DFT-r2SCAN gives Cr4 V1 W3 in P4/mmm, #123 a reflectance (450 nm) of 58 %, a reflectance (550 nm) of 59 %, a reflectance (633 nm) of 61 % and a reflectance (650 nm) of 61 %.
DFT-r2SCAN predicts that Al6 Mg2 Pd1 in P-3m1, #164 has a reflectance (450 nm) of 73 %, a reflectance (550 nm) of 68 %, a reflectance (633 nm) of 72 % and a reflectance (650 nm) of 72 %.
DFT-r2SCAN predicts that Ca12 Sr3 Zn1 in P4/mmm, #123 has a reflectance (450 nm) of 58 %, a reflectance (550 nm) of 75 %, a reflectance (633 nm) of 77 % and a reflectance (650 nm) of 77 %.
r2SCAN+rVV10 predicts that Ba3 Bi4 Zn2 in C2/m, #12 has a reflectance (450 nm) of 46 %, a reflectance (550 nm) of 44 %, a reflectance (633 nm) of 45 % and a reflectance (650 nm) of 45 %.
DFT-r2SCAN gives Cu6 In1 Zn1 in P-6m2, #187 a reflectance (450 nm) of 51 %, a reflectance (550 nm) of 75 %, a reflectance (633 nm) of 88 % and a reflectance (650 nm) of 89 %.
DFT-r2SCAN predicts that Pd6Ag2Au in Fmmm has a reflectance (450 nm) of 56 %, a reflectance (550 nm) of 63 %, a reflectance (633 nm) of 66 % and a reflectance (650 nm) of 66 %.
DFT-r2SCAN gives Ag1 Au2 Sc4 Zn1 in R-3m, #166 a reflectance (450 nm) of 36 %, a reflectance (550 nm) of 33 %, a reflectance (633 nm) of 41 % and a reflectance (650 nm) of 43 %.
DFT-r2SCAN predicts that Al2 Ca1 Pd2 in I4/mmm, #139 has a reflectance (450 nm) of 64 %, a reflectance (550 nm) of 83 %, a reflectance (633 nm) of 85 % and a reflectance (650 nm) of 85 %.
DFT-r2SCAN gives Cr1 Rh2 in P6_3/mmc, #194 a reflectance (450 nm) of 69 %, a reflectance (550 nm) of 70 %, a reflectance (633 nm) of 69 % and a reflectance (650 nm) of 70 %.
DFT-r2SCAN predicts that Hf2 In1 Zn1 in P4/mmm, #123 has a reflectance (450 nm) of 44 %, a reflectance (550 nm) of 46 %, a reflectance (633 nm) of 50 % and a reflectance (650 nm) of 50 %.
DFT-r2SCAN gives PtCu3 in I4/mmm a reflectance (450 nm) of 58 %, a reflectance (550 nm) of 64 %, a reflectance (633 nm) of 67 % and a reflectance (650 nm) of 68 %.
DFT-r2SCAN gives N2 Sc3 in R-3m, #166 a reflectance (450 nm) of 20 %, a reflectance (550 nm) of 31 %, a reflectance (633 nm) of 39 % and a reflectance (650 nm) of 40 %.
DFT-r2SCAN gives YVMnSi2 in I-4m2 a reflectance (450 nm) of 46 %, a reflectance (550 nm) of 51 %, a reflectance (633 nm) of 51 % and a reflectance (650 nm) of 51 %.
DFT-r2SCAN gives In4 Mg5 Pd1 in P4/mmm, #123 a reflectance (450 nm) of 78 %, a reflectance (550 nm) of 80 %, a reflectance (633 nm) of 81 % and a reflectance (650 nm) of 81 %.
DFT-r2SCAN gives Co1 Pd4 Pt4 in I4/mmm, #139 a reflectance (450 nm) of 67 %, a reflectance (550 nm) of 70 %, a reflectance (633 nm) of 71 % and a reflectance (650 nm) of 72 %.
DFT-r2SCAN gives Sr3Au4Al4 in Immm a reflectance (450 nm) of 45 %, a reflectance (550 nm) of 48 %, a reflectance (633 nm) of 55 % and a reflectance (650 nm) of 56 %.
DFT-r2SCAN gives Cu1 Ga4 Rh3 Sr2 in P-4m2, #115 a reflectance (450 nm) of 55 %, a reflectance (550 nm) of 57 %, a reflectance (633 nm) of 61 % and a reflectance (650 nm) of 62 %.
DFT-r2SCAN predicts that Cu2 Sc3 in P4/mbm, #127 has a reflectance (450 nm) of 33 %, a reflectance (550 nm) of 52 %, a reflectance (633 nm) of 62 % and a reflectance (650 nm) of 63 %.
DFT-r2SCAN gives Ag1 Cu4 Dy1 in F-43m, #216 a reflectance (450 nm) of 52 %, a reflectance (550 nm) of 62 %, a reflectance (633 nm) of 58 % and a reflectance (650 nm) of 56 %.
DFT-r2SCAN predicts that In1 Nb2 Rh3 in P4/mmm, #123 has a reflectance (450 nm) of 55 %, a reflectance (550 nm) of 61 %, a reflectance (633 nm) of 61 % and a reflectance (650 nm) of 61 %.
DFT-r2SCAN predicts that MgAg5 in Amm2 has a reflectance (450 nm) of 83 %, a reflectance (550 nm) of 91 %, a reflectance (633 nm) of 91 % and a reflectance (650 nm) of 91 %.
DFT-r2SCAN predicts that Ag2 Sr1 Zn10 in Fmmm, #69 has a reflectance (450 nm) of 71 %, a reflectance (550 nm) of 73 %, a reflectance (633 nm) of 76 % and a reflectance (650 nm) of 76 %.
DFT-r2SCAN predicts that Nb10 Si7 in P-31m, #162 has a reflectance (450 nm) of 50 %, a reflectance (550 nm) of 51 %, a reflectance (633 nm) of 57 % and a reflectance (650 nm) of 57 %.
r2SCAN+rVV10 gives TlSe-type InGaSe2 in I4/mcm a reflectance (450 nm) of 34 %, a reflectance (550 nm) of 32 %, a reflectance (633 nm) of 29 % and a reflectance (650 nm) of 29 %.
DFT-r2SCAN gives Ge4 Ni3 Y2 in Cmce, #64 a reflectance (450 nm) of 46 %, a reflectance (550 nm) of 49 %, a reflectance (633 nm) of 56 % and a reflectance (650 nm) of 57 %.
DFT-r2SCAN gives Hf3PN6 in Cmc21 a reflectance (450 nm) of 19 %, a reflectance (550 nm) of 18 %, a reflectance (633 nm) of 19 % and a reflectance (650 nm) of 20 %.
DFT-r2SCAN gives Zr6CuZn in Pm-3 a reflectance (450 nm) of 63 %, a reflectance (550 nm) of 63 %, a reflectance (633 nm) of 67 % and a reflectance (650 nm) of 67 %.
DFT-r2SCAN predicts that Fe1 Mo1 Ni1 Pt1 in I-4m2, #119 has a reflectance (450 nm) of 62 %, a reflectance (550 nm) of 59 %, a reflectance (633 nm) of 61 % and a reflectance (650 nm) of 62 %.
DFT-r2SCAN gives Mo1 Ta1 W1 in P3m1, #156 a reflectance (450 nm) of 56 %, a reflectance (550 nm) of 56 %, a reflectance (633 nm) of 59 % and a reflectance (650 nm) of 59 %.
DFT-r2SCAN predicts that Si1 Y1 in Pnma, #62 has a reflectance (450 nm) of 45 %, a reflectance (550 nm) of 42 %, a reflectance (633 nm) of 42 % and a reflectance (650 nm) of 43 %.
DFT-r2SCAN predicts that Cu1 Ni3 in Cmmm, #65 has a reflectance (450 nm) of 64 %, a reflectance (550 nm) of 67 %, a reflectance (633 nm) of 69 % and a reflectance (650 nm) of 69 %.
r2SCAN+U predicts that Cl6 Na1 V2 in C2/m, #12 has a reflectance (450 nm) of 10 %, a reflectance (550 nm) of 10 %, a reflectance (633 nm) of 9 % and a reflectance (650 nm) of 9 %.